| Crystal | Case | Functional | Remark | Result |
|---|---|---|---|---|
| the reaction CH2C(C)O* → CH2CC* + O* on Al/Cu-terminated η2-CuAl(001) (axes b < c < a) | - | rev-vdW-DF2 | this method missed its lab check; the surface itself rearranges | activation barrier relative to the adsorbed reactant 1.23 eV |
| surface reaction Al(CH3)3* → Al(CH3)2* + CH3* on the (111) facet of Rh precovered with 1.3 acac nm⁻² | 1.57 nm² cell, acac: acetylacetonate | optB88-vdW//rev-vdW-DF2 | the same calculation in rev-vdW-DF2 missed its lab check on clean surfaces' barriers; the top lies below the separated reactants or products | activation barrier relative to the adsorbed reactant -0.03 eV; transition-state level on the energy profile, with the gas-phase reactant as zero -2.17 eV |
| reaction SiH3CH3* → CH3* + SiH3* on Si-terminated tetragonal MoSi2(112) precovered with 6.5 CH3 per nm² | surface cell area 1.24 nm² | r2SCAN+rVV10//rev-vdW-DF2 | the same calculation in rev-vdW-DF2 missed its lab check on clean surfaces' barriers; the surface itself rearranges; the layer rearranges into a lower form than its reference; the layer has a lower arrangement that the search missed; the barrier may be far too high, as the path may not begin at the reactant's lowest pose; counts from the reactant's rearranged layer; the top may be too high, as its layer is in a higher form than the reactant's; may include a further rebuilding of the surface | activation barrier relative to the adsorbed reactant 3.00 eV |
| the reaction HfH(NH2)Cl2* → HfH(NH2)Cl* + Cl* on Hf/N-terminated HfN(100) | - | rev-vdW-DF2 | this method missed its lab check | activation barrier relative to the adsorbed reactant 0.93 eV |